## adsorbate-free Si(111) (2×2) surface with adatoms and rest atoms, Cl atom (in ClH2Si; bonded to Si) of reacted SiH2Cl2 (split into ClH2Si (on Si) and Cl (on Si)), surface concentration Γ = 0.65 nm⁻²
HSE06 ΔSCF on r²SCAN+rVV10 geometries results
remark: not checked against measurements; the real surface's full reconstruction is left out; other products may be lower
Cl 2p3/2 binding energy shift relative to Cl bonded to Si in gas-phase SiH2Cl2: -2.05 eV

## bare β-Si3N4(0001), Cl atom (bonded to Ta, and to Si of the surface; Cl-Ta 2.45 Å, Cl-surface Si 2.24 Å; one of 2 alike) of intact adsorbed TaCl5, coverage 0.67 per nm²
r²SCAN ΔSCF on r²SCAN+rVV10 geometries results
remark: not checked against measurements; the surface is metastable, as it has a lower form; partly dissociated, with a bond stretched by over 18%
Cl 2p3/2 core-level shift vs. the mean of the 5 Cl atoms bonded to Ta in gas-phase TaCl5: 0.05 eV
initial-state contribution to the Cl 2p3/2 XPS shift relative to Cl bonded to Ta in the isolated TaCl5 molecule, averaged over 5 such atoms: 1.28 eV
final-state effect on the Cl 2p3/2 BE shift, referenced to Cl bonded to Ta in the gas-phase TaCl5 molecule (average of 5 such atoms): -1.23 eV

## OH-terminated α-cristobalite SiO2(101) bearing 4.9 single Si–OH groups per square nanometer, Cl atom (in Cl2H2O2W; bonded to W) of the adsorbed product of the step O-WCl3(OH)* + H2O → O-WCl2(OH)2* + HCl (earlier: WCl5 binds at O-H and loses Cl as HCl, then H2O replaces the grafted group's Cl with OH, releasing HCl), surface concentration Γ = 0.61 nm⁻²
r²SCAN ΔSCF on r²SCAN+rVV10 geometries results
remark: not checked against measurements; the product may have lower forms
Cl 2p3/2 binding energy shift relative to Cl bonded to H in gas-phase HCl: -2.56 eV
Cl 2p3/2 CLS in the initial-state approximation, relative to Cl bonded to H in isolated HCl molecules: -0.29 eV
final-state relaxation contribution to the Cl 2p3/2 chemical shift from chlorine bonded to hydrogen in the free HCl molecule: -2.27 eV

## clean GaN(10-10) surface, Cl atom (in Cl2HSi; bonded to Si) of reacted SiHCl3 (split into Cl2HSi (on Ga and N) and Cl (on Ga)), surface concentration Γ = 1.01 nm⁻²
HSE06 ΔSCF on r²SCAN+rVV10 geometries results
remark: not checked against measurements; other products may be lower
Cl 2p3/2 binding energy shift relative to Cl bonded to Si in gas-phase SiHCl3: -1.76 eV

## clean (-111)-oriented monoclinic ZrO2 surface, Cl atom (bonded to Al) of intact adsorbed AlCl3, surface concentration Γ = 0.75 nm⁻²
r²SCAN ΔSCF on r²SCAN+rVV10 geometries results
remark: not checked against measurements; at best metastable, as a reacted form is lower
Cl 2p3/2 binding energy shift relative to Cl bonded to Al in gas-phase AlCl3: -2.42 eV
Cl 2p3/2 CLS in the initial-state approximation, relative to Cl bonded to Al in isolated AlCl3 molecules: -1.42 eV
final-state relaxation contribution to the Cl 2p3/2 chemical shift from chlorine bonded to aluminum in the free AlCl3 molecule: -1.00 eV

## CoSi2(111) without adsorbates, its outer trilayer consisting of one Co plane between two Si planes, Cl atom (bonded to W, and to Si of the surface; one of 3 alike) of intact adsorbed WCl5, surface concentration Γ = 0.91 nm⁻²
PBEsol ΔSCF on r²SCAN+rVV10 geometries results
remark: not checked against measurements; may be in another magnetic state; at best metastable, as a reacted form is lower
BE(Cl 2p3/2) + Φ(adsorbate-free surface) − BE(Cl 2p3/2, Cl bonded to H in HCl gas): -3.29 eV

## a-HfO2 with F coverage of 6.7 nm⁻², Cl atom (bonded to Hf of the surface) of reacted HCl (split into Cl (on Hf) and H (on O)), surface concentration Γ = 0.84 nm⁻²
HSE06 ΔSCF on r²SCAN+rVV10 geometries results
remark: not checked against measurements; one small patch, and a learned potential made the glass; the surface is metastable, as it has a lower form; other products may be lower
Cl 2p3/2 binding energy shift relative to Cl bonded to H in gas-phase HCl: -4.03 eV

## fluorinated w-ZnO(10-10), 11.9 F nm⁻², Cl atom (bonded to Hf; Cl-Hf 2.41 Å) of intact adsorbed HfCl4, surface concentration Γ = 0.75 nm⁻²
r²SCAN ΔSCF on r²SCAN+rVV10 geometries results
remark: not checked against measurements; the surface is metastable, as it has a lower form; at best metastable, as a reacted form is lower; a bond of the surface opens
Cl 2p3/2 binding energy shift relative to Cl bonded to Hf in gas-phase HfCl4: -0.50 eV
Cl 2p3/2 CLS in the initial-state approximation, relative to Cl bonded to Hf in isolated HfCl4 molecules: 0.72 eV
final-state relaxation contribution to the Cl 2p3/2 chemical shift from chlorine bonded to hafnium in the free HfCl4 molecule: -1.22 eV